DFT results

crystal & symmetry & case & measured & functional & result \\
\hline
platinum(II) sulfide & P4$_{2}$/mmc & zirconium substituting for platinum (ZrPt), substitution level 1/16 & - & r2SCAN & lattice constant a 3.507 Å; lattice constant c 6.168 Å; mean distance from the doped site to its 4 nearest neighbours 2.537 Å; change in volume per atom 1.580 % \\
Zr2Co6B & Fm-3m & Cu substituting for Co, 1 in 24 & - & r2SCAN & lattice constant a 7.526 Å; mean distance from the doped site to its nearest neighbour 2.039 Å; change in volume per atom 0.192 % \\
V$_{5}$Cu & Cmmm & - & - & r2SCAN & lattice constant a 4.277 Å; lattice constant b 12.03 Å; lattice constant c 3.023 Å; density 6.796 g/cm³; mean distance to the nearest neighbour 2.494 Å; shortest distance between two atoms 2.477 Å \\
Ca2Ir5B4 & Fmmm & Cu substituting for Ir (site 3 of 3), 1 in 15 & - & r2SCAN & lattice constant a 5.466 Å; lattice constant b 9.880 Å; lattice constant c 11.22 Å; mean distance from the doped site to its 4 nearest neighbours 2.179 Å; change in volume per atom -0.368 % \\
AlB2-type vanadium diboride & P6/mmm & - & a = 3, c = 3.05 Å (AlB2 type, approximate) & r2SCAN & lattice constant a 2.988 Å; lattice constant c 3.016 Å \\
dihafnium nitride & P$\bar{3}$m1 & - & - & r2SCAN & lattice constant a 3.226 Å; lattice constant c 5.161 Å; density 13.24 g/cm³; mean distance to the nearest neighbour 2.259 Å; mean distance from Hf to its 3 nearest neighbours 2.259 Å \\
CsCaAt$_{3}$ & Cmcm & iodine substituting for astatine (IAt) (4-fold site), 5.56% I doping & - & r2SCAN & lattice constant a 4.783 Å; lattice constant b 16.25 Å; lattice constant c 12.42 Å; mean distance from the doped site to its 2 nearest neighbours 3.162 Å; change in volume per atom -0.275 % \\
Na2Ge3P3 & P-1 & Ba substituting for Na (12-fold site), 1 in 8 & - & r2SCAN & lattice constant a 3.641 Å; lattice constant b 8.993 Å; lattice constant c 11.58 Å; mean distance from the doped site to its 12 nearest neighbours 3.467 Å; change in volume per atom 2.481 % \\
RhPt2ZnO6 & Cmmm & N substituting for O (4-fold site), 1 in 18 & - & r2SCAN & lattice constant a 7.115 Å; lattice constant b 10.05 Å; lattice constant c 3.116 Å; mean distance from the doped site to its 4 nearest neighbours 2.114 Å; change in volume per atom 0.323 % \\
bcc Fe & Im-3m & Pd substituting for Fe, 3.12% Pd & - & r2SCAN & lattice constant a 2.877 Å; mean distance from the doped site to its 8 nearest neighbours 2.543 Å; change in volume per atom 1.002 % \\
PtNi$_{2}$ & - & thin (010)-oriented layer, roughly 11 angstroms thick & - & PBEsol & lattice constant a 3.588 Å; lattice constant b 3.679 Å; mean distance to the nearest neighbour 2.493 Å; height between the outermost atoms 9.002 Å \\
Cr$_{5}$P$_{4}$ & I4/m & iron substituting for chromium (FeCr) (12-fold site), substitution level 1/15 & - & PBEsol & lattice constant a 8.688 Å; lattice constant c 2.932 Å; mean distance from the doped site to its 12 nearest neighbours 2.510 Å; change in volume per atom -0.200 % \\
Sr2ZnO3 & Pnma & S substituting for O (site 1 of 3), 1 in 24 & - & r2SCAN & lattice constant a 7.274 Å; lattice constant b 3.523 Å; lattice constant c 14.00 Å; mean distance from the doped site to its 2 nearest neighbours 2.266 Å; change in volume per atom 2.400 % \\
LaNiO$_{3}$ & R$\bar{3}$c & scandium substituting for nickel (ScNi), 25% Sc doping & - & r2SCAN & lattice constant a 5.534 Å; lattice constant c 13.27 Å; mean distance from the doped site to its 6 nearest neighbours 2.044 Å; change in volume per atom 4.170 % \\
Ti$_{2}$Se$_{3}$ & P$\bar{3}$1c & - & - & r2SCAN & lattice constant a 6.261 Å; lattice constant c 11.98 Å \\
Zr$_{4}$InGe & P4/mcc & - & - & r2SCAN & lattice constant a 6.788 Å; lattice constant c 5.592 Å \\